First-principles data

Formula & Space group & System & Method & Remark & Result \\
\hline
CaCuO2 & P4/mmm & K substituting for Ca, 1 in 8 & TM & - & mean density of states in a window of roughly ±0.4 eV centred on EF 0.228 states/eV per atom \\
4Hb-TaS2 & P63/mmc & Ni substituting for Ta (site 1 of 2), 8.33% Ni & r²SCAN & doubtful & total spin moment per cell 5.467 μ_B \\
Cd7S5Se2 & I-4m2 & Sb substituting for Se, 1 in 4 & r²SCAN & doubtful & ΔE_sub 2.39 eV \\
MgCdHgS3 & No. 44 & (010) surface, 10.3 Å film & MS-PBEl & doubtful: it includes the strain energy of another functional's geometry & surface formation energy 0.33 J m⁻² \\
Ge3Si & No. 26 & (010) surface, 13.7 Å film, hydrogen-capped & LDA & - & valence band maximum below the vacuum level 4.32 eV \\
BaNi2Ga2 & No. 139 & neutral Ni vacancy (VNi), 25-atom cell, from the pure elements & r²SCAN & - & formation energy E_f -0.01 eV \\
HfPdSn & No. 186 & - & HSE06 & - & mean density of states in a window of roughly ±0.4 eV centred on EF 0.178 states/eV per atom \\
TiVO4 & - & (010) film, about 8 Å thick ({100} on the underlying tetragonal axes), with S for the outermost O & HSE03 & - & largest local spin magnetic moment μ_spin 0.840 μ_B \\
Ba2SrSn2Sb4 & C2/m & (010) surface, 10.7 Å film & HSE06 & doubtful: this k-mesh is coarse for a metal & electron affinity 3.02 eV \\
Ir3Ni & I4/mmm & (100) surface, 9.4 Å film & HSE06 & doubtful: it includes the strain energy of another functional's geometry & surface formation energy 3.11 J m⁻² \\
BaSr2Ag3O6 & C2/m & - & LDA & doubtful: it includes the strain energy of another functional's geometry & formation energy -1.80 eV atom⁻¹ \\
Pd8Zn2Se & No. 123 & neutral Pd on the Se site (PdSe), 44-atom cell, from the pure elements & HSE06 & doubtful: it includes the strain energy of another functional's geometry & formation energy E_f 3.26 eV \\
Co5Pt6Ni & No. 71 & neutral Pt vacancy (VPt) (next to 7 Co, 1 Ni and 4 Pt), 36-atom cell, from the pure elements & MACE-MPA-0 (machine-learned potential) & - & formation energy E_f 1.88 eV \\
CoTi2S4 & No. 12 & (100) surface, 16.4 Å film & HSE06 & doubtful: it includes the strain energy of another functional's geometry & surface formation energy 1.64 J m⁻² \\
RuRhCr2P4 & No. 6 & - & HSE06 & not the ground state; doubtful: the cell isn't fully relaxed & formation energy -0.62 eV atom⁻¹ \\
WMoAl2N4 & No. 156 & (11-20) surface, 7.5 Å film & LDA & - & work function 4.16 eV \\
AgGaGeSe4 & No. 82 & Ga-site Ni (NiGa), 1 in 5 & PBEsol & - & total spin moment per cell 2.901 μ_B; largest local spin magnetic moment μ_spin 1.163 μ_B \\
Rb5TlCl2Br4 & No. 8 & - & HSE06 & - & theoretical density 3.541 g/cm^3; nearest-neighbor distance averaged over all atoms 3.379 Å; a 25.12 Å; b 4.834 Å; unit-cell parameter c 8.372 Å; conventional unit cell angle β 109.5 deg \\
KAuO2 & No. 63 & (100) surface, 8.7 Å film & WC & - & electron affinity 2.66 eV \\
Al5As3Sb2 & No. 8 & Sb-site Te (TeSb) (site 1 of 2), 1 in 6 & r²SCAN & - & ΔE_sub 0.58 eV \\
Mg3PdIn & No. 12 & (001) surface, 8.7 Å film & LDA & - & work function 3.85 eV \\
Hf2CoCu3Al2 & No. 156 & neutral Al vacancy (VAl) (next to 3 Co and 3 Cu), 32-atom cell & HSEsol & - & mean density of states in a window of roughly ±0.4 eV centred on EF 0.420 states/eV per atom \\
Be3ZnTeS3 & No. 160 & - & optPBE-vdW & - & formation energy -0.88 eV atom⁻¹ \\
CsNaTe & No. 129 & (100) surface, 5.2 Å film & LDA & - & valence band maximum below the vacuum level 3.21 eV \\
RbMnO2 & No. 2 & O-site S (SO) (site 4 of 6), 1 in 12 & r²SCAN & not the ground state & ΔE_sub 2.10 eV \\
La3Y2Sn3 & No. 193 & neutral Y interstitial (Y_i), 32-atom cell, from the pure elements & PET-OMAD-S (machine-learned potential) & - & formation energy E_f 0.93 eV \\
2Ha-TaSe2 & - & Se-site Sb (SbSe), 2.78% Sb & r²SCAN+D3(BJ) & doubtful: the cells may differ in a second way, such as a distortion that only some of them made, so their differences needn't come from the stated change & mean density of states in a window of roughly ±0.4 eV centred on EF 0.558 states/eV per atom \\
V4Fe5Al & No. 123 & - & PBEsol & - & second-order elastic constant C13 187.3 GPa; second-order elastic constant C33 321.1 GPa; second-order elastic constant C44 94.00 GPa; largest local spin magnetic moment μ_spin 0.990 μ_B; νH 0.330; polycrystalline longitudinal sound velocity 6.877 km s⁻¹ \\
InP & - & (110) film, about 10 Å thick & rMS-RPBEl & - & valence band maximum below the vacuum level 5.14 eV \\
In5N2PAs2 & No. 44 & neutral In vacancy (VIn) (next to 2 As and 2 P), 30-atom cell & r²SCAN+D3(BJ) & - & mean density of states in a window of roughly ±0.4 eV centred on EF 0.269 states/eV per atom \\
CaZn3Ge2 & No. 12 & (100) surface, 21.5 Å film & vdW-DF3-opt2 & - & work function 4.29 eV \\
Ge2Si & No. 4 & neutral Si vacancy (VSi) (site 1 of 2), 24-atom cell, Si-rich & PBEsol & - & formation energy E_f 2.14 eV \\